{"compound": "MgTi2Pd9", "space_group": "P4/mmm", "method": "r2SCAN", "volume [Å³/atom]": 14.9}
{"compound": "SrCuRuO6", "space_group": "C2", "method": "r2SCAN", "C44 [GPa]": 23.7, "C55 [GPa]": 36.2, "C66 [GPa]": 27.0, "C15 [GPa]": 15.7, "C25 [GPa]": -15.9, "C35 [GPa]": 4.3}
{"compound": "ScVCo2Sb2", "space_group": "Pmn21", "method": "r2SCAN", "band gap pressure coefficient [meV/GPa]": 2.3, "calculated volume deformation potential of the band gap aV [eV]": -0.32, "calculated derivative of the smallest direct gap with respect to ln V [eV]": -0.81, "bulk modulus of elasticity [GPa]": 138}
{"compound": "SbOF3", "space_group": "P42/mnm", "method": "r²SCAN+rVV10", "energy separation between the two highest valence bands [eV]": 0.00}
{"compound": "W2(PO4)3", "space_group": "R-3", "method": "r²SCAN+U", "conduction-band effective mass [m₀]": 9.90}
{"compound": "Y2RuRhZn", "space_group": "Imm2", "method": "r2SCAN", "compression modulus [GPa]": 111}
{"compound": "CsGaS2-mC16", "space_group": "C2/c", "method": "HSE06", "calculated band gap [eV]": 4.42}
{"compound": "LaRhAuSi2", "space_group": "I-4m2", "method": "r2SCAN", "real part of the dielectric constant at a wavelength of 633 nm": 0.79, "imaginary relative permittivity (2nk) at 633 nm": 12}
{"compound": "Mg2Ru2Ge", "space_group": "P4/mbm", "method": "r2SCAN", "C11 [GPa]": 249, "C12 [GPa]": 159, "C13 [GPa]": 58.5, "C33 [GPa]": 151, "C44 [GPa]": 44.7, "C66 [GPa]": 44.8}
{"compound": "YRh4In3", "space_group": "P4/mmm", "method": "r2SCAN", "Y 4d partial density of states at the Fermi level per eV per Y atom": 0.12, "Rh 4d partial density of states at the Fermi level per eV per Rh atom": 0.27, "In 5s partial density of states at the Fermi level per eV per In atom": 0.027, "In 5p partial density of states at the Fermi level per eV per In atom": 0.15}
{"compound": "Ca6ZrO8", "space_group": "Fm-3m", "method": "GW (G₀W₀@r²SCAN)", "calculated band gap [eV]": 6.84}
{"compound": "La2Ru2Si", "space_group": "C2/c", "method": "r2SCAN", "absorptive part ε2 of the interband dielectric function averaged from 800 to 2500 nm": 31}
{"compound": "Rh2GeSb", "space_group": "Pmc21", "method": "r2SCAN", "ratio of absorption cross-section to particle volume for a small sphere suspended in water at wavelengths of 400 to 700 nm [μm²/μm³]": 11, "ratio of absorption cross-section to particle volume for a small sphere suspended in water at wavelengths of 700 to 1350 nm [μm²/μm³]": 3.2}
{"compound": "jacutingaite (HgPt2Se3)", "method": "r2SCAN", "Hg 5d orbital occupancy per atom": 10, "EF-referenced center of mass of the occupied Hg 5d partial DOS [eV]": -6.91, "Pt 5d orbital occupancy per atom": 8.7, "EF-referenced center of mass of the occupied Pt 5d partial DOS [eV]": -3.49, "Se 4p orbital occupancy per atom": 4.4, "EF-referenced center of mass of the occupied Se 4p partial DOS [eV]": -3.76}
{"compound": "Ba2Ag5Ga3", "space_group": "P-4m2", "method": "r2SCAN", "C11 [GPa]": 81.1, "C12 [GPa]": 28.1, "C13 [GPa]": 49.9, "C33 [GPa]": 76.6, "C44 [GPa]": 20.5, "C66 [GPa]": 16.8}
{"compound": "C16H14N4OS", "space_group": "P-1", "method": "r²SCAN+rVV10", "E_form [eV per atom]": 0.00}